Calculated properties

When an oxygen atom occupying a carbon lattice site adjacent to an oxygen atom occupying a carbon lattice site in 4H-CSi (space group No. 186) (4H polytype, charge -1, spin 1/2, on the hexagonal site of C and the hexagonal site of C, about C1 symmetry, nucleus: Si with 3 C at 1.90 to 1.95 Å, 2.98 Å from the atom with the most spin) is calculated with HSE06, the spin-up minus spin-down electron count in the atom's Voronoi cell is 0.106 electrons, the N_s↑ − N_s↓ in the atom's PAW sphere is 0.017 electrons, the site-projected net spin of p character (PAW sphere) is 0.033 electrons and the N_d↑ − N_d↓ in the atom's PAW sphere is 0.003 electrons. When a substitutional technetium atom in diamond cubic Si (charge +1, spin 1, about Td symmetry, nucleus: Si with 4 Si at 2.35 to 2.37 Å, 3.89 Å from the atom with the most spin, mean of 12 alike) is calculated with HSE06 (remark: not fully relaxed), the spin-up minus spin-down electron count in the atom's Voronoi cell is 0.015 electrons, the N_s↑ − N_s↓ in the atom's PAW sphere is 0.002 electrons and the site-projected net spin of p character (PAW sphere) is 0.006 electrons. We ran r2SCAN on HSE06 geometries on a nickel atom occupying a gallium lattice site in α-GaN (charge 0, spin 3/2, about C3v symmetry, nucleus: Ni with 4 N at 1.94 to 1.95 Å, part of the defect and with the most spin) and found that its spin-up minus spin-down electron count in the atom's Voronoi cell is 1.845 electrons. When the zirconium self-interstitial in monoclinic O2Zr (space group No. 14) (charge -1, spin 1/2, about C1 symmetry, nucleus: Zr with 6 O at 2.13 to 2.48 Å and 2 Zr at 2.63 to 2.67 Å, part of the defect, 2.67 Å from the atom with the most spin) is calculated with r2SCAN on HSE06 geometries, the spin-up minus spin-down electron count in the atom's Voronoi cell is 0.228 electrons. We ran r2SCAN on HSE06 geometries on an aluminum atom occupying a silicon lattice site adjacent to a carbon atom occupying a nitrogen lattice site in beta-N4Si3 (charge +1, spin 1/2, on the N site with 3 Si at a mean 1.73 Å, about C1 symmetry, nucleus: Si with 3 N at 1.71 to 1.73 Å and 1 C at 1.93 Å, 1.93 Å from the atom with the most spin, the lower in isotropic coupling's size of 2 such) and found that its spin-up minus spin-down electron count in the atom's Voronoi cell is 0.005 electrons. We ran PBEsol on HSE06 geometries on a carbon atom occupying an oxygen lattice site in HfO4Zr (space group No. 7) (polar orthorhombic phase, Hf and Zr in alternate (001) planes, charge +3, spin 1/2, on the O site with 2 Hf and 2 Zr at a mean 2.19 Å, about C1 symmetry, nucleus: Hf with 7 O at 2.04 to 2.27 Å, 4.8 Å from the atom with the most spin) and found that its spin-up minus spin-down electron count in the atom's Voronoi cell is 0.005 electrons. When a carbon atom occupying a silicon lattice site adjacent to a nitrogen atom occupying an oxygen lattice site in quartz (O2Si) (space group No. 154) (charge 0, spin 1/2, about C1 symmetry, nucleus: C with 3 O at 1.39 Å and 1 N at 1.43 Å, part of the defect, 1.43 Å from the atom with the most spin) is calculated with r2SCAN on HSE06 geometries, the spin-up minus spin-down electron count in the atom's Voronoi cell is -0.011 electrons. We ran PBEsol on HSE06 geometries on a silicon atom occupying a hafnium lattice site adjacent to nitrogen at an interstitial site in monoclinic HfO2 (space group No. 14) (charge 0, spin 1/2, about C1 symmetry, nucleus: Hf with 7 O at 2.03 to 2.36 Å and 1 N at 2.77 Å, 2.77 Å from the atom with the most spin) (remark: this charge is never the stable one) and found that its spin-up minus spin-down electron count in the atom's Voronoi cell is 0.018 electrons. We ran r2SCAN on HSE06 geometries on a germanium–silicon divacancy in zincblende GeSi (space group No. 216) (an ordered alloy, charge -1, spin 1/2, about C1 symmetry, nucleus: Ge with 4 Si at 2.41 to 2.60 Å, 5.32 Å from the atom with the most spin) (remark: the ground state is unsure; sensitive to the k-mesh) and found that its spin-up minus spin-down electron count in the atom's Voronoi cell is 0.032 electrons. When a gold atom occupying a gallium lattice site in GaInO4Zn (space group No. 10) (Ga and Zn ordered in rows, charge +1, spin 1/2, about Cs symmetry, nucleus: In with 6 O at 2.13 to 2.23 Å, 4.85 Å from the atom with the most spin, mean of 2 alike) is calculated with PBEsol on HSE06 geometries, the spin-up minus spin-down electron count in the atom's Voronoi cell is 0.000 electrons.